Formula & Case & Method & Remark & Result \\
\hline
gaseous Sn(nBu)Cl3 & name: butyltrichlorotin & binary-encounter-Bethe (BEB) theory on Hartree-Fock orbitals with an ωB97M-V threshold & this method missed its lab check & total electron-impact ionization cross section at the peak 22.3 Å² \\
gaseous AlMe2F & name: fluorodimethylaluminium & binary-encounter-Bethe (BEB) theory on G0W0 levels//ωB97X-D3(BJ) & this method missed its lab check & total electron-impact ionization cross section at the peak 10.1 Å² \\
gaseous Ta(OMe)3 & name: trimethoxotantalum & binary-encounter-Bethe (BEB) theory on G0W0 levels//ωB97X-D3(BJ) & not checked against measurements & total electron-impact ionization cross section at the peak 21.2 Å²; electron energy E$_{max}$ at peak ionization cross section 73 eV \\
gaseous Ir(OAc)2 & name: bis(acetato)iridium & binary-encounter-Bethe (BEB) theory on G0W0 levels//ωB97X-D3(BJ) & not checked against measurements & total electron-impact ionization cross section at the peak 22.9 Å²; electron energy E$_{max}$ at peak ionization cross section 82 eV \\
gaseous CHF2CHF2 & name: 1,1,2,2-tetrafluoroethane & binary-encounter-Bethe (BEB) theory on G0W0 levels//ωB97X-D3(BJ) & this method missed its lab check & total electron-impact ionization cross section at the peak 8.46 Å² \\
gaseous As(OEt)3 & name: triethoxyarsine & binary-encounter-Bethe (BEB) theory on Hartree-Fock orbitals with an ωB97M-V threshold & this method missed its lab check & total electron-impact ionization cross section at the peak 23.1 Å² \\
gaseous Si(NC4H8) & name: (pyrrolidino)silicon & binary-encounter-Bethe (BEB) theory on Hartree-Fock orbitals with an ωB97M-V threshold & this method missed its lab check & total electron-impact ionization cross section at the peak 15.7 Å² \\
gaseous SiMe2F(NHSiMe3) & name: fluorodimethyl(trimethylsilylamino)silane & binary-encounter-Bethe (BEB) theory on Hartree-Fock orbitals with an ωB97M-V threshold & this method missed its lab check & total electron-impact ionization cross section at the peak 22.8 Å² \\
gaseous GeCl3(NMe2) & name: trichloro(dimethylamino)germane & binary-encounter-Bethe (BEB) theory on Hartree-Fock orbitals with an ωB97M-V threshold & this method missed its lab check & total electron-impact ionization cross section at the peak 18.9 Å² \\
gaseous GaMe2(OH2) & name: aquadimethylgallium & binary-encounter-Bethe (BEB) theory on G0W0 levels//ωB97X-D3(BJ) & this method missed its lab check & total electron-impact ionization cross section at the peak 13.2 Å² \\
gaseous GaCl2(OH) & name: dichloro(hydroxo)gallium & binary-encounter-Bethe (BEB) theory on Hartree-Fock orbitals with an ωB97M-V threshold & this method missed its lab check & total electron-impact ionization cross section at the peak 9.95 Å² \\
gaseous WClBr3 & name: tribromochlorotungsten & binary-encounter-Bethe (BEB) theory on G0W0 levels//ωB97X-D3(BJ) & not checked against measurements & total electron-impact ionization cross section at the peak 21.4 Å²; electron energy E$_{max}$ at peak ionization cross section 63 eV \\
gaseous GeH(NMe2) & name: (dimethylamido)hydridogermanium & binary-encounter-Bethe (BEB) theory on G0W0 levels//ωB97X-D3(BJ) & this method missed its lab check & total electron-impact ionization cross section at the peak 12.9 Å² \\
gaseous GeCl4(NMe3) & name: tetrachloro(trimethylamine)germanium & binary-encounter-Bethe (BEB) theory on G0W0 levels//ωB97X-D3(BJ) & this method missed its lab check & total electron-impact ionization cross section at the peak 28.2 Å² \\
gaseous GaMe2(NH3) & name: amminedimethylgallium & binary-encounter-Bethe (BEB) theory on G0W0 levels//ωB97X-D3(BJ) & this method missed its lab check & total electron-impact ionization cross section at the peak 14.2 Å² \\
gaseous ZnMe(CH2tBu) & name: methyl(neopentyl)zinc & binary-encounter-Bethe (BEB) theory on Hartree-Fock orbitals with an ωB97M-V threshold & this method missed its lab check & total electron-impact ionization cross section at the peak 19.2 Å² \\
gaseous Sn(vinyl)2 & name: divinyltin & binary-encounter-Bethe (BEB) theory on G0W0 levels//ωB97X-D3(BJ) & this method missed its lab check & total electron-impact ionization cross section at the peak 15.5 Å² \\
gaseous ZrH(vinyl)3 & name: hydridotrivinylzirconium & binary-encounter-Bethe (BEB) theory on G0W0 levels//ωB97X-D3(BJ) & not checked against measurements & total electron-impact ionization cross section at the peak 22.0 Å²; electron energy E$_{max}$ at peak ionization cross section 68 eV \\
gaseous YCl2(NiPr2) & name: dichloro(diisopropylamido)yttrium & binary-encounter-Bethe (BEB) theory on G0W0 levels//ωB97X-D3(BJ) & not checked against measurements & total electron-impact ionization cross section at the peak 31.2 Å²; electron energy E$_{max}$ at peak ionization cross section 71 eV \\
gaseous Ge(dmae)2 & name: bis(2-dimethylaminoethoxo)germanium & binary-encounter-Bethe (BEB) theory on G0W0 levels//ωB97X-D3(BJ) & this method missed its lab check & total electron-impact ionization cross section at the peak 36.6 Å² \\
gaseous Ni(OH)(hfac) & name: (hexafluoroacetylacetonato)(hydroxo)nickel & binary-encounter-Bethe (BEB) theory on G0W0 levels//ωB97X-D3(BJ) & not checked against measurements & total electron-impact ionization cross section at the peak 22.9 Å²; electron energy E$_{max}$ at peak ionization cross section 111 eV \\
gaseous SeI4 & name: selenium tetraiodide & binary-encounter-Bethe (BEB) theory on G0W0 levels//ωB97X-D3(BJ) & this method missed its lab check & total electron-impact ionization cross section at the peak 27.9 Å² \\
gaseous GaMeCl2 & name: dichloro(methyl)gallium & binary-encounter-Bethe (BEB) theory on G0W0 levels//ωB97X-D3(BJ) & this method missed its lab check & total electron-impact ionization cross section at the peak 12.5 Å² \\
gaseous CFBr & name: bromofluoromethylene & binary-encounter-Bethe (BEB) theory on G0W0 levels//ωB97X-D3(BJ) & this method missed its lab check & total electron-impact ionization cross section at the peak 6.85 Å² \\